DFT results

When intermetallic RuCoNiAl3 in P-3m1 (P-3m1 ordered phase, 100% dissimilar pairs) is calculated with DFT-LDA (remark: doubtful: it includes the strain energy of another functional's geometry), the relative energy vs. P3m1 ordering is -1.493 meV atom⁻¹. When MgHfNi4 in F-43m is calculated with DFT (PBEsol), the density of states within about 0.2 eV of the Fermi energy is 0.693 states/eV per atom. We ran AM05 on SrPt3B (strontium platinum boride) in P4mm and found that its E_form is -0.56 eV atom⁻¹. We ran r2SCAN meta-GGA on CsGeO6Cl in P312 (remark: doubtful: two programs disagree under PBEsol) and found that its theoretical bandgap is 2.41 eV. When YGaB2O6 in R-3 is calculated with MACE-MPA-0+D3(BJ) (machine-learned potential), the average volume per atom is 10.3 Å3/atom. We ran OFR2 on Mg3ScTe4 (magnesium scandium telluride) in Cmmm and found that its density of states within about 0.2 eV of the Fermi energy is 0.532 states/eV per atom. We ran r²SCAN+D3(BJ) on 1T-niobium diselenide (-1.2% axial strain in the [1-100] direction) and found that its average transverse strain is 0.256 %. When intermetallic FeCo5Zn2 in I4/mmm is calculated with MACE-MPA-0 (machine-learned potential), the modulus of rigidity (Hill average) is 68.32 GPa, the aggregate Young's modulus Y (VRH) is 181.4 GPa, the elastic stiffness c11 is 315.3 GPa, the elastic stiffness c12 is 60.31 GPa, the elastic stiffness c13 is 159.3 GPa and the elastic stiffness c33 is 194.2 GPa. We ran PET-MAD-S 1.6 (machine-learned potential) on PdPtB (palladium platinum boride) in Fdd2 and found that its average volume per atom is 13.0 Å3/atom. We ran r2SCAN meta-GGA on Pd2S (palladium sulfide) in P6_3/mmc and found that its average volume per atom is 15.9 Å3/atom. We ran PET-OMat-S (machine-learned potential) on intermetallic Fe5Co2Ni in I4/mmm (+1% equibiaxial strain in (001)) and found that its average volume per atom is 11.6 Å3/atom. When intermetallic Rh4CuAl3 in R-3m is calculated with SevenNet-l3i5 (machine-learned potential), the E_form is -0.89 eV atom⁻¹. When LaYAl2O6 (lanthanum yttrium aluminum oxide) in Imm2 (+1.6% axial strain in the [100] direction) is calculated with PET-OMat-S (machine-learned potential), the E_strained − E_unstrained is 2.515 meV atom⁻¹ and the uniaxial normal stress (compression negative) is 4.648 GPa. When NbC2 (niobium dicarbide) in P6/mmm is calculated with r2SCAN meta-GGA, the average volume per atom is 9.1 Å3/atom. When ScTaN2O in P4mm is calculated with SevenNet-l3i5+D3(BJ) (machine-learned potential), the average volume per atom is 13.9 Å3/atom. We ran r²SCAN+rVV10 on La3Ag2NiGa2Sn in Imm2 and found that its average volume per atom is 22.9 Å3/atom. When Sr2Nb2O7 in C2/m is calculated with SevenNet-0 (machine-learned potential), the B_0 is 72 GPa. When InSc2Al4N7 (indium scandium aluminum nitride) in R3m is calculated with PET-MAD-S 1.6 (machine-learned potential), the average volume per atom is 12.2 Å3/atom. When Cd2Al2O5 (cadmium aluminum oxide) in R3m is calculated with r2SCAN meta-GGA, the E_form is -2.18 eV atom⁻¹. When Ba2AgB2O6 in C2/m is calculated with DFT (PBEsol), the E_form is -2.37 eV atom⁻¹. We ran rVV10 on C4H2N2O4 in P21/c (at 3 GPa) and found that its lowest zone-centre optic mode frequency (negative when imaginary) is 101.1 cm^-1. When GaIn2B2P4N in Imm2 is calculated with PET-MAD-S 1.6 (machine-learned potential), the B_0 is 103 GPa. When GeSi5 in C222 (+3% biaxial strain in (001), no Poisson relaxation) is calculated with r2SCAN meta-GGA, the hole effective mass m_h* harmonically averaged over directions is 0.195 m₀, the E_strained − E_unstrained is 23.61 meV atom⁻¹ and the ⟨σ_∥⟩ (tension positive) is 5.825 GPa. When Gd3HfO (gadolinium hafnium oxide) in P-4m2 is calculated with DFT (PBEsol), the elastic stiffness c33 is 122.5 GPa, the elastic stiffness c44 is 54.63 GPa, the highest Gamma-point phonon wavenumber of the calculated cell is 389.6 cm^-1, the maximum local spin moment is 6.943 μ_B, the Voigt-Reuss-Hill Poisson ratio ν_VRH is 0.273 and the polycrystalline longitudinal sound velocity is 3.715 km s⁻¹.